Simulation summary

tetragonal Rh3CuAl4 (space group P4/mmm, no. 123) / HSE / lowest zone-center optical phonon frequency (negative if imaginary) 93.01 cm^-1
trigonal WPdTe3Se (space group P3m1, no. 156) / GGA-PBEsol / lowest zone-center optical phonon frequency (negative if imaginary) 26.77 cm^-1
cubic trimanganese silicide (space group Pm-3m, no. 221) / PET-OMat-S (machine-learned potential) / lowest zone-center optical phonon frequency (negative if imaginary) 239.6 cm^-1
tetragonal FeCo5Al4 (space group P4/mmm, no. 123) / GGA-PBEsol / lowest zone-center optical phonon frequency (negative if imaginary) 103.8 cm^-1
rhombohedral TiInF6 (space group R-3m, no. 166) / r²SCAN / lowest zone-center optical phonon frequency (negative if imaginary) -121.1 cm^-1
W2MoSi5C8 (space group R3m) / PET-OMAD-S (machine-learned potential) / lowest zone-center optical phonon frequency (negative if imaginary) 36.48 cm^-1
tetragonal CrNi4Au3 (space group I4/mmm, no. 139) / PET-OMat-S (machine-learned potential) / lowest zone-center optical phonon frequency (negative if imaginary) 78.20 cm^-1
WMoIr2Co4 (space group Amm2) / GGA-PBEsol / lowest zone-center optical phonon frequency (negative if imaginary) 100.2 cm^-1
cubic sulfur hexafluoride (space group Im-3m, no. 229), under 6 GPa pressure / rev-vdW-DF2 / lowest zone-center optical phonon frequency (negative if imaginary) -97.29 cm^-1
hexagonal Zr2CdC (space group P6_3/mmc, no. 194) / PET-OMat-S (machine-learned potential) / lowest zone-center optical phonon frequency (negative if imaginary) 38.14 cm^-1
rhombohedral Y3VO6 (space group R3, no. 146) / CHGNet 0.3.0 (machine-learned potential) / lowest zone-center optical phonon frequency (negative if imaginary) 124.0 cm^-1
trigonal BaFeTeO6 (space group P312, no. 149) / GGA-PBEsol / lowest zone-center optical phonon frequency (negative if imaginary) 92.39 cm^-1
CdIrNiGa (space group F-43m) / vdW-DF-C09 / lowest zone-center optical phonon frequency (negative if imaginary) 140.2 cm^-1
rhombohedral CaLu2ZrO6 (space group R3, no. 146) / MACE-MPA-0+D3(BJ) (machine-learned potential) / lowest zone-center optical phonon frequency (negative if imaginary) 120.6 cm^-1
cubic YRhZn4 (space group F-43m, no. 216) / MACE-MPA-0 (machine-learned potential) / lowest zone-center optical phonon frequency (negative if imaginary) 87.79 cm^-1
hexagonal ZrPo (space group P6_3/mmc, no. 194) / GGA-PBEsol / lowest zone-center optical phonon frequency (negative if imaginary) 79.04 cm^-1